HSE06 (relaxed in HSE06) run on interstitial oxygen in amorphous indium gallium zinc oxide (In:Ga:Zn = 1:1:4), at a site where it rests at charge 0 as a peroxide ion, with O bonded to Zn at 2.03 Å, Zn at 2.10 Å, Zn at 2.11 Å, and O bonded to Zn at 1.96 Å, In at 2.26 Å, Fermi level at the conduction band minimum, against ½O2 (remark: a learned potential made the glass; not checked against measurements, and a related check on crystals missed; one site in one model) finished: formation energy of the defect in the 0 charge state = 0.68 eV, formation energy of the defect in the -1 charge state = 0.30 eV, formation energy of the defect in the -2 charge state = -0.87 eV
rev-vdW-DF2 run on CH2C(O)CHC(C)O/Mo(111) (remark: this method missed its lab check) finished: energy of formation from CH4(g), H2O(g) and H2(g) = 3.02 eV
optB88-vdW//rev-vdW-DF2 run on SiOC(CH3)(CHC(CH3)(O)) on NiSi2(111) terminated by silicon (remark: the same calculation in rev-vdW-DF2 missed its lab check) finished: ΔE_f [CH4(g)/H2O(g)/SiH4(g)/H2(g) reference] = 3.46 eV
DFT-r2SCAN run on near-interfacial oxygen vacancy in the Al2O3/Al0.25Ga0.75N(0001) system, 1.1 Å into the amorphous Al2O3 from interface 1, the Ga face, (0001), of Al0.25Ga0.75N against Al2O3, at a site bonded to 2 Al + 1 Ga, Fermi level at the VBM of Al0.25Ga0.75N, against O2 molecules (remark: one site in one model; a lower structure may be missing; not checked against measurements) finished: formation energy, charge state +2 = 1.81 eV
optB88-vdW//rev-vdW-DF2 run on Ru(chd)(CO)2 adsorbed on Ru(0001), chd: 1,3-cyclohexadiene (remark: the same calculation in rev-vdW-DF2 missed its lab check) finished: formation energy relative to Ru(s), CH4(g), H2O(g) and H2(g) = 6.96 eV
optB88-vdW//rev-vdW-DF2 run on AlI4 adsorbed on Al-terminated γ-TiAl(110) (remark: the same calculation in rev-vdW-DF2 missed its lab check) finished: E_form (ref. Al(s), HI(g), H2(g)) = -6.10 eV
DFT-r2SCAN run on N2 interstitial in amorphous InGaZnO4 with a low mass density of 5.53 g cm⁻³, E_F = E_CBM, with respect to N2(g), site bordering a void, geometry at charge 0: N2 molecule, both N atoms without metal bonds (remark: a learned potential made the glass; not checked against measurements; without dispersion; one site in one model; includes a lasting rearrangement of the glass) finished: formation energy of the defect in the 0 charge state = 0.30 eV
DFT-HSE06 run on F occupying the oxygen site in amorphous 2:1:3 In-Ga-Zn oxide, O site, d(O–Zn) = 1.98, 2.08 Å and d(O–In) = 2.17, 2.22 Å in the defect-free cell, E_F = E_CBM, chemical potentials from ½F2 and ½O2 (remark: a learned potential made the glass; not checked against measurements; one site in one model) finished: formation energy of the defect in the +1 charge state = -1.14 eV